Simulation summary

GGA-PBE run on trigonal V5PbGe6 (P3m1) (remark: doubtful: the cell's symmetry or starting geometry may have kept it from a lower structure) finished: electronic density of states near the Fermi level (within about 0.4 eV) = 0.955 states/eV per atom, spin polarisation in the vicinity of the Fermi level = 31.29 %, largest atomic spin magnetic moment = 1.521 Bohr magnetons
LAK run on orthorhombic Hf2FeLiO6 (Pmm2), external pressure of 8 GPa finished: magnetic moment = 0.50 Bohr magnetons per atom
MACE-MPA-0 (machine-learned potential) run on rhombohedral InGa4N5 (R-3m) finished: volume per atom = 10.3 Å³ per atom
GGA-PBE run on rhombohedral MnCoFe2 (R3m), at the lattice parameters of Fe2CoPt finished: mean nearest-neighbour (NN) spacing = 2.541 Å, mean distance between the manganese site and the 12 closest atoms = 2.654 Å